DFT results

HISS run on interstitial hydrogen close to the interface between SiO2 and GaN(1-100), 0.9 Å into the amorphous SiO2 from interface 2, bonded to 1 O at charge +1, bonded to 1 Si at charge -1, Fermi level at the VBM of GaN, against H2 molecules (remark: one site in one model; its depth differs with its charge; not checked against measurements) finished: E^f (q = -1) = 4.18 eV
optB88-vdW//rev-vdW-DF2 run on adsorbed SiHCl2 on the silicon-terminated (10-12) surface of NbSi2 already bearing 7.8 CH3O per square nanometer, 1.53 nm² surface supercell (remark: the same calculation in rev-vdW-DF2 missed its lab check on clean surfaces; the surface itself rearranges) finished: formation energy w.r.t. HCl(g) + SiH4(g) + H2(g) = -1.14 eV, adsorption energy penalty vs. the clean surface (positive = weaker binding) = 1.37 eV
r²SCAN+rVV10//rev-vdW-DF2 run on COOH(ads) on O-precovered Ru(10-15) with an O areal density of 8.9 × 10^14 cm⁻², 1.35 nm² surface supercell (remark: the same calculation in rev-vdW-DF2 missed its lab check on clean surfaces; the search may have missed a lower arrangement of the layer) finished: formation energy w.r.t. H2O(g) + CH4(g) + H2(g) = 1.59 eV, adsorption energy penalty vs. the clean surface (positive = weaker binding) = 0.72 eV
HISS run on Zn substituting for Al near the a-Al2O3/a-InGaZnO4 interface, 4.9 Å into the amorphous Al2O3 from interface 2, at a site bonded to 5 O, Fermi level at the VBM of amorphous InGaZnO4, against hcp Zn and fcc Al (remark: one site in one model; a hybrid's energy for a metal is a doubtful reference; not checked against measurements) finished: E^f (q = +1) = 4.66 eV, E^f (q = 0) = 6.15 eV, E^f (q = -1) = 7.94 eV
HSE06 run on N-vacancy defect near the interface between Si3N4 and GaN(1-100), 2.5 Å inside amorphous Si3N4 from interface 2, site coordinated by 3 Si, Fermi level at the valence band maximum of GaN, relative to N2 molecules (remark: one site in one model; not converged with the cell's size; not checked against measurements) finished: E^f (q = +3) = -2.90 eV
rev-vdW-DF2 run on CHCHCHCHCHCH/Rh(100) adsorption system (remark: this method missed its lab check) finished: formation energy ΔEf with respect to gaseous CH4 and H2 = 4.24 eV
r²SCAN+rVV10//rev-vdW-DF2 run on Ru(acac)(CO)2 adsorbed on Al/Ru-terminated RuAl(110), acac: acetylacetonate (remark: the same calculation in rev-vdW-DF2 missed its lab check; the slab's lower magnetic state isn't used) finished: energy of formation from Ru(s), CH4(g), H2O(g) and H2(g) = 7.22 eV
RPBE//rev-vdW-DF2 run on COOH* on CO-precovered Ir(211), 9.1 CO nm⁻², 1.09 nm² surface supercell (remark: the same calculation in rev-vdW-DF2 missed its lab check on clean surfaces) finished: formation energy w.r.t. H2O(g) + CH4(g) + H2(g) = 2.76 eV, adsorption energy penalty vs. the clean surface (positive = weaker binding) = 1.44 eV
RPBE//rev-vdW-DF2 run on C2 on Si/Ti-terminated Ti5Si3(0001) (remark: the same calculation in rev-vdW-DF2 missed its lab check; the program warned about an electronic state; an adsorbed atom has sunk below the surface) finished: formation energy ΔEf with respect to gaseous CH4 and H2 = 1.88 eV
r²SCAN+rVV10 run on V_O near the interface of amorphous SiO2 deposited on monolayer MoS2, molecular O2 reference state, Fermi level at Ev of the MoS2 monolayer, site bonded to 2 Si lying 7.5 Å into amorphous SiO2 from interface 1 (remark: one site in one model; not checked against measurements) finished: E^f (q = +1) = 7.51 eV, E^f (q = 0) = 5.89 eV
RPBE//rev-vdW-DF2 run on SiHCl2 adsorbed on Si-terminated PtSi(011) (axes b < a < c) precovered with 3.8 CH2CHCH2 per nm², 1.58 nm² cell (remark: the same calculation in rev-vdW-DF2 missed its lab check on clean surfaces) finished: formation energy w.r.t. HCl(g) + SiH4(g) + H2(g) = -1.32 eV, adsorption energy penalty vs. the clean surface (positive = weaker binding) = 0.60 eV
optB88-vdW//rev-vdW-DF2 run on CH2NH2 adsorbate on Mo5Si3(110), Si-terminated (remark: the same calculation in rev-vdW-DF2 missed its lab check) finished: formation energy w.r.t. CH4(g) + NH3(g) + H2(g) = 0.28 eV
rev-vdW-DF2 run on SiH2Cl adsorbed on Ru/Si-terminated CsCl-type RuSi(110) precovered with 7.2 Cl per nm², 0.97 nm² surface supercell (remark: this method missed its lab check on clean surfaces) finished: formation energy w.r.t. SiH4(g) + HCl(g) + H2(g) = -1.59 eV, adsorption energy penalty vs. the clean surface (positive = weaker binding) = 0.64 eV
r²SCAN run on SiO2/4H-SiC(11-20) interface with one nearby Si atom replaced by C, 3.8 Å into the 4H-SiC from interface 1, at a site bonded to 4 C, Fermi level at the VBM of 4H-SiC, against graphite and Si (remark: one site in one model; not checked against measurements) finished: E^f (q = 0) = 3.92 eV
HISS run on Si vacancy near the SiO2/relaxed Si0.25Ge0.75(001) interface, 0.2 Å into the amorphous SiO2 from interface 1, at a site bonded to 2 O + 2 Si, Fermi level at the VBM of Si0.25Ge0.75, against Si (remark: one site in one model; not checked against measurements) finished: E^f (q = 0) = 2.21 eV
HISS run on interstitial H near the interface of amorphous HfO2 on monolayer WS2, 4.3 Å into the amorphous HfO2 from interface 1, bonded to 1 Hf + 1 O at charge +1, bonded to 2 Hf at charge -1, Fermi level at the VBM of monolayer WS2, against H2 molecules (remark: one site in one model; its depth differs with its charge; not checked against measurements) finished: E^f (q = -1) = 3.15 eV